Calculated properties

At the transition-state theory on rev-vdW-DF2//r2SCAN+rVV10 level, the reaction [C6H17N2Si]* + CoCp2 → C5H5* + [C6H17N2Si]Co(C5H5)* (CoCp2 = bis(cyclopentadienyl)cobalt) at a full inhibitor layer of bis(dimethylamino)dimethylsilane (bound by SiMe2(NMe2)2 → SiC6H17N2* + ½ H2; 0.7 per nm²) on Co(0001) (clean surface) (at a gas pressure of 10 Pa, in a 1.47 nm² simulation cell) (remark: not checked against measurements; the product can fall back, so it assumes a further step that takes 1 s; with estimated vibrations) shows a log10(r_net / s⁻¹) per site at 150 °C, competing reactions neglected of -5.7, a log10(r_net / s⁻¹) per site at 250 °C, competing reactions neglected of -6.9 and a log10(r_net / s⁻¹) per site at 350 °C, competing reactions neglected of -7.9. At the RPBE//rev-vdW-DF2 level, the reaction Ru(C2H5)Cp(CO)2* → Ru(cyclo[CCHCHCHCH])(C2H5)(CO)2* + H* on Ru(10-15) precovered with 8.9 NH per nm² (simulation cell of 1.69 nm² in the surface plane) shows a TS energy vs. gas-phase reactant of 2.38 eV. At the DD-r2SCAN level, an Al-site vacancy (V(Al)) in alpha-Al2O3 (spin state with total moment 2 μB for defect charge +1 and 3 μB for defect charge 0, metastable form of the defect at charge 0) shows a mass-weighted lattice relaxation ΔQ between the +1 and 0 charge states of 4.93 amu^½ Å and a largest atomic displacement between the +1 and 0 charge states of 0.88 angstrom. According to PBE0-D3(BJ)//ωB97X-D3(BJ), the polar dissociation of an isolated OsCl4 molecule to OsCl3⁺ and Cl⁻ by electron impact (remark: not checked against measurements; a ground state's spin is unsure) has a thermodynamic threshold (T = 0 K) of 8.12 eV. At the ωB97M-V//ωB97X-D3(BJ) level, the F-loss channel forming WO⁻ in DEA to gaseous WOF (remark: not checked against measurements) shows a thermodynamic threshold (T = 0 K) of 4.79 eV. At the HSE06 level, Mg at a substitutional site (Mg(C)) in C [Fd-3m, No. 227] (charge -1, spin 1/2, about C3v symmetry, nucleus: C with 4 C at 1.49 to 1.56 Å and 1 Mg at 2.55 Å, 1.49 Å from the atom with the most spin, mean of 3 alike) shows an isotropic HFCC for ¹³C of -19.4 MHz, a ¹³C anisotropic hyperfine parameter b (A∥ = a + 2b) of 1.79 MHz, a spin-up minus spin-down electron count in the atom's Voronoi cell of 0.002 electrons, a l = 0 projected spin population in the atom's PAW sphere of -0.003 electrons and a Np↑ − Np↓ in the atom's PAW sphere of -0.007 electrons. At the r2SCAN level, an O atom (bonded to 2 Ga and 1 Zn; 3.42 Å from the defect) at interstitial H (charge +1; as a hydroxyl; nearest metals Ga at 2.3 Å, Zn at 2.5 Å, Zn at 2.7 Å, In at 2.8 Å and In at 3.5 Å) in amorphous InGaZnO4 (cooled at 270 K/ps) (remark: such values missed their lab check; a learned potential made the glass; includes a lasting rearrangement of the glass) shows an electric quadrupole coupling constant C_Q of the O-17 nucleus of 5.48 MHz and an asymmetry parameter of the nuclear quadrupole interaction of 0.21. According to HSE06 on r2SCAN geometries, a Zn atom (bonded to 4 O; 3.71 Å from the defect) at an O vacancy (charge 0; the missing O was bonded to 4 Zn; nearest metals Zn at 1.7 Å, Zn at 1.9 Å, Zn at 2.1 Å, Zn at 2.8 Å and Zn at 2.9 Å) in amorphous In-Zn oxide (In:Zn = 1:5) (remark: such values missed their lab check; a learned potential made the glass; it may ionize in a larger cell; the sign means little, as η is near 1) has a nuclear quadrupole coupling constant C_Q of ⁶⁷Zn of -11.2 MHz. According to HSE06 ΔSCF on r2SCAN geometries, substitutional As on the Ge site (As(Ge)) in tetragonal GeO2 (charge +1, atom: O with 1 As at 1.83 Å and 2 Ge at 1.91 to 1.97 Å, 1.8 Å from the defect) (remark: such values missed their lab check) has an O 1s XPS chemical shift relative to the defect-free host of 0.74 eV. According to LAK ΔSCF on r2SCAN geometries, an In atom (with a share of the trapped electrons; neighbours O at 2.16, 2.18, 2.24, 2.25 and 2.28 Å; nearest metal In at 2.80 Å; 4.8 Å from the defect) at interstitial H (charge -1; as a hydroxyl; nearest metals In at 2.6 Å, In at 2.7 Å, In at 2.8 Å, In at 2.8 Å and Zn at 3.1 Å) in amorphous In-Ga-Zn oxide (In:Ga:Zn = 4:2:3) (remark: not checked against measurements; a learned potential made the glass; it may ionize in a larger cell; metals trap two of the electrons, and in HSE06 such forms are almost never as stable as charge +1; includes a lasting rearrangement of the glass; without the cell's charged background, about 0.2 eV higher per unit of positive charge) has an In 3d core-level binding energy shift relative to the In average in the defect-free film of -0.45 eV. At the r2SCAN+rVV10 level, β-Si3N4(0001) with 6.0 F and 6.0 NH per nm², after adsorbing 5.3 HF per nm² (1.50 nm² cell) (remark: a rebuilt layer, which a real surface needn't reach; from a provisional projection) shows an ICOHP before modification, averaged over the intact back bonds between N and lifted surface Si bound to 1 added F of -8.49 eV and an ICOHP_avg of retained Si–N back bonds following the modification step (lifted surface Si coordinated by 1 introduced F) of -8.57 eV. At the rev-vdW-DF2 level, Ni(CH2CHCH2)(CH2CCH2)/NiSi2(111) (Si-terminated) shows a Bader charge on the adsorbate (net) of -1.24 e, an adsorption-induced work function change at a coverage of one adsorbate per 1.15 nm² of -0.59 eV and an upper end of the adsorbate's harmonic vibrational spectrum of 3115 cm-1. According to r2SCAN+rVV10, the reaction P=O + H2O → P(OH)-OH of one molecule with one P=O bond in BPSG with an atomic ratio B:P:Si = 3:2:14 (modeled as Si28B6P4O75) (one reaction site chosen for a low transition state: 1.46 Å double bond, attacked P 4-fold coordinated by O, doubly bonded O coordinated to 1 P) (remark: the glass is a bond-switching model) has a ZPE correction to the energy of the reactant complex (relative to the isolated molecule and pristine glass) of 0.12 eV. At the rev-vdW-DF2 with spin-orbit coupling level, a bilayer of α-In2Se3-type In2S3 (fourfold side down) in AbBcA BcCaB stacking (sites lettered from the bottom, anions in capitals) (remark: not checked against measurements; rough, as the gap is nearly or fully closed; a layer's own planes slip at some shifts, so it may keep its form only by symmetry) shows a VB maximum at 0.29 of the Γ-to-M segment (upper vacuum level set to zero) of -7.186 eV, a VBM weight on layer 1 from the bottom of 0.00 %, a VBM weight on layer 2 from the bottom of 100 %, a conduction band minimum at Γ relative to the top vacuum level of -7.181 eV, a CBM weight on layer 1 from the bottom of 90 % and a CBM weight on layer 2 from the bottom of 10 %. At the B3LYP-D4/C-PCM level, the third transition state in the aqueous cleavage of the Si-Si bond of Si(SiH3)(OH)2-SiH3 (a cluster model of silicon) by F⁻ (3 further explicit waters, etchant at 1 mol/L, associative path; at this point: H transfer) shows a length of the Si–Si bond to the leaving group of 4.090 angstrom and an abs(ν_imag) of 880 cm-1. According to r2SCAN on r2SCAN+rVV10 geometries, one Ar atom in threefold-coordinated (sp²) amorphous BN (at one supercell's bottleneck, with a closest Ar–B contact of 2.32 Å and its centre 2.09 Å from the nearest atom of the empty host) (remark: not checked against measurements; the glass is a bond-switching model; bonds of the glass change; counted from a lower form of the glass; one of the path's saddles is unconfirmed, so the barrier may be too low) has an overall permeation barrier along the optimal minimum-energy path (MEP) through the glass, referenced to the isolated gas species of 4.63 eV and a migration energy Em (deepest site to the peak of the lowest-barrier path across the glass) of 4.65 eV. At the r2SCAN-D4//ωB97X-D3(BJ) level, gaseous Si(O)HMe (name: hydrido(methyl)oxosilicon) (remark: not checked against measurements; the ion is at best metastable) shows an adiabatic ionization energy of 9.79 eV. According to HSE06 on r2SCAN geometries, an In atom (neighbours O at 2.07, 2.09, 2.19, 2.27 and 2.32 Å; nearest metal Ga at 2.97 Å; 2.39 Å from the defect) at an O vacancy holding one H (charge 0; as H on metal; the missing O was bonded to 3 In and 1 Zn; nearest metals In at 1.8 Å, Zn at 2.1 Å, In at 2.2 Å, In at 2.4 Å and Ga at 3.3 Å) in amorphous In-Ga-Zn oxide (In:Ga:Zn = 2:1:1) (remark: not checked against measurements; a learned potential made the glass; it may ionize in a larger cell; this method's Ga and In couplings were 30 to 70% too small in two measured radicals; the isotropic part lacks core polarization; this form is never the stable one in HSE06) has an A_iso(¹¹⁵In) of 2011 MHz, a ¹¹⁵In hyperfine coupling tensor principal component (smallest in magnitude) of 1950 MHz, a principal value of A(¹¹⁵In) with the second-largest magnitude of 1954 MHz and an A_max(¹¹⁵In) (hyperfine principal value of largest magnitude) of 2128 MHz. According to binary-encounter-Bethe (BEB) theory on Hartree-Fock orbitals with an ωB97M-V threshold, gaseous GeH2(OH)2 (name: dihydroxygermane) (remark: not checked against measurements) has an electron-impact TICS at 100 eV of 7.03 Å², an electron-impact TICS at 200 eV of 5.80 Å², an electron-impact TICS at 500 eV of 3.51 Å² and an electron-impact TICS at 1000 eV of 2.15 Å². At the HSE06 level, substitutional Mn on the In site (Mn(In)) in bixbyite In2O3 [Ia-3, No. 206] (charge 0, spin 2, on the In site with 6 O at a mean 2.19 Å, about C2 symmetry, nucleus: In with 6 O at 2.13 to 2.25 Å, 3.31 Å from the atom with the most spin, mean of 2 alike) shows a CQ(¹¹⁵In) of 108 MHz, a nuclear quadrupole coupling asymmetry η of 0.89, a spin-up minus spin-down electron count in the atom's Voronoi cell of 0.005 electrons, a l = 0 projected spin population in the atom's PAW sphere of 0.003 electrons and a Np↑ − Np↓ in the atom's PAW sphere of 0.002 electrons. According to r2SCAN+rVV10, one Ag atom on free-standing monolayer 1H-MoS2 with one S vacancy in the upper face, at 6% biaxial tension (remark: not checked against measurements; from below, a trap on the path costs more to leave) has a top-to-bottom penetration barrier (Eb) from the as-landed adsorbed state of 2.49 eV and a crossing barrier from the lower face to the upper face, with the landed adatom as initial state of 1.28 eV. At the ωB97M-V//ωB97X-D3(BJ) level, gaseous MoCl4(NCMe) (name: (acetonitrile)tetrachloromolybdenum) shows a Mo 4d AO contribution to the excess-electron MO (optimized anion) of 66 %, a Cl 3p AO contribution to the excess-electron MO (optimized anion) of 30 % and a r_rms (added-electron orbital, anion at its optimized geometry) of 1.7 angstrom. At the ωB97X-D3(BJ) level, gaseous SiF2(NCO)⁻ (singlet, anion of: difluoro(isocyanato)silicon) shows a silicon–fluorine distance (centre to ligand) of 1.667 angstrom, a Si–N separation of 1.855 angstrom, a fluorine–silicon–fluorine angle of 97 deg and a θ(F–Si–N) of 95 deg. According to DLPNO-CCSD(T)/CBS//B3LYP-D4 plus ωB97M-V/SMD solvation with no outer waters and a literature proton hydration energy, the dissociation CH2N4 ⇌ CHN4⁻ + H⁺ in water (ligand, in any protonation state: tetrazolate) (remark: the same calculation in ωB97M-V/SMD missed its lab check; the method's mean absolute error on like measurements is 3.2 log units) has an acidity constant pK_a at 25 °C of 7.2.